DFT results

Q: What does r2SCAN ΔSCF on r2SCAN+rVV10 geometries give for a C atom (in a molecule with no bond to the surface; bonded to 3 H and C; C-C 1.53 Å; one of 2 alike) of intact adsorbed Zr(NEtMe)4 on am-SiO$_2$ with a surface OH concentration of 4.1 per nm² (at a coverage of 0.69/nm²) (remark: its lab check passed, but had no case like this; one small patch, and a learned potential made the glass; the surface is metastable, as it has a lower form; at best metastable, as a reacted form is lower)?
A: The core-level C 1s binding energy (from the vacuum level of the adsorbate-free surface, calibrated to one measured line) is 290.63 eV.

Q: What does PBEsol ΔSCF on r2SCAN+rVV10 geometries give for a C atom (bonded to 3 H, and to Si of the surface) of intact adsorbed CH3 on adsorbate-free CoSi$_2$(111) cut to expose an intact Si-Co-Si sandwich layer (at a coverage of 0.91/nm²) (remark: its lab check passed, but had no case like this)?
A: The core-level C 1s binding energy (from the Fermi level, calibrated to one measured line) is 283.29 eV.

Task: estimate the r2SCAN ΔSCF on r2SCAN+rVV10 geometries result for a C atom (in C9H24HfN3; bonded to 3 H and N; one of 3 alike) of the adsorbed product of the step Si-H* + Hf(NEtMe)4 → Si-Hf(NEtMe)3* + HNEtMe on H-capped Si(111) with H bonded 1:1 to the top-layer Si atoms (at a coverage of 0.87/nm²) (remark: its lab check passed, but had no case like this; the product may have lower forms).
Answer: core-level C 1s binding energy (from the vacuum level of the adsorbate-free surface, calibrated to one measured line) 290.64 eV

Q: What does r2SCAN ΔSCF on r2SCAN+rVV10 geometries give for a C atom (bonded to 3 H and N; one of 8 alike) of intact adsorbed Ti(NMe2)4 on Ir(111) with a quarter monolayer of O adsorbed at fcc hollows in a (2×2) pattern (at a coverage of 0.98/nm²) (remark: its lab check passed, but had no case like this; partly dissociated, with a bond stretched by over 18%)?
A: The core-level C 1s binding energy (from the Fermi level, calibrated to one measured line) is 284.52 eV.

Q: What does r2SCAN ΔSCF on r2SCAN+rVV10 geometries give for a C atom (bonded to 2 H, C and Ru, and to 2 W of the surface) of intact adsorbed (2,4-dimethylpentadienyl)(ethylcyclopentadienyl)ruthenium on adsorbate-free W(110) (at a coverage of 0.88/nm²) (remark: its lab check passed, but had no case like this; partly dissociated, with a bond stretched by over 18%)?
A: The core-level C 1s binding energy (from the Fermi level, calibrated to one measured line) is 284.63 eV.

Task: estimate the PBEsol ΔSCF on r2SCAN+rVV10 geometries result for a C atom (in C6H19N2Si, which has no bond to the surface; bonded to 3 H and N; C-N 1.49 Å; one of 3 alike) of reacted SiMe2(NMe2)2 (turned into C6H19N2Si (with H from the slab, with no bond to the surface)) on Ru(0001), with a full layer of H in fcc hollows (coverage 0.99 per nm²) (remark: its lab check passed, but had no case like this; other products may be lower; the hole is probably overscreened in this small cell; a charge-transfer final state, so the main line may lie higher).
Answer: core-level C 1s binding energy (from the Fermi level, calibrated to one measured line) 287.06 eV

Task: estimate the PBEsol ΔSCF on r2SCAN+rVV10 geometries result for a C atom (bonded to 3 H and Si; C-Si 1.86 Å) of intact adsorbed SiMe3(OMe) on bare α-Al2O3(0001) (coverage 0.73 per nm²) (remark: its lab check passed, but had no case like this; at best metastable, as a reacted form is lower).
Answer: core-level C 1s binding energy (from the vacuum level of the adsorbate-free surface, calibrated to one measured line) 290.22 eV

Task: estimate the HSE06 ΔSCF on r2SCAN+rVV10 geometries result for a C atom (in C6H16HfN2; bonded to 3 H and C; C-C 1.53 Å) of the adsorbed product of the step O-H* + O-Hf(NEtMe)3* → (O)2Hf(NEtMe)2* + HNEtMe (earlier: Hf(NEtMe)4 binds at O-H and loses NEtMe as HNEtMe) on hydroxylated monoclinic HfO2(-111), with 2.3 terminal OH and 2.3 bridging OH per nm² (coverage 0.76 per nm²) (remark: its lab check passed, but had no case like this; the product may have lower forms).
Answer: core-level C 1s binding energy (from the vacuum level of the adsorbate-free surface, calibrated to one measured line) 289.55 eV

Task: estimate the RPBE ΔSCF on r2SCAN+rVV10 geometries result for a C atom (bonded to O, and to 2 Mo of the surface) of intact adsorbed CO on Mo(110)-(2×1)-O (θ = 1/2, 3-fold hollow sites) (at a coverage of 0.89/nm²).
Answer: core-level C 1s binding energy (from the Fermi level, calibrated to one measured line) 285.13 eV

Q: What does PBEsol ΔSCF on r2SCAN+rVV10 geometries give for a C atom (in C6H18HfN3; bonded to 3 H and N; one of 6 alike) of the adsorbed product of the step N-H* + Hf(NMe2)4 → N-Hf(NMe2)3* + HNMe2 on β-Si3N4(10-10) with 4.5 NH2 and 4.5 NH per nm² (coverage 0.76 per nm²) (remark: its lab check passed, but had no case like this; the product may have lower forms)?
A: The core-level C 1s binding energy (from the vacuum level of the adsorbate-free surface, calibrated to one measured line) is 289.42 eV.

Task: estimate the RPBE ΔSCF on r2SCAN+rVV10 geometries result for a C atom (in C6H18N3Sn; bonded to 3 H and N; C-N 1.47 Å) of reacted Sn(NMe2)4 (split into C6H18N3Sn (on Al and Ru) and C2H6N (on Al and Ru)) on bare (110) face of RuAl (at a coverage of 1.00/nm²) (remark: its lab check passed, but had no case like this; other products may be lower).
Answer: core-level C 1s binding energy (from the Fermi level, calibrated to one measured line) 285.15 eV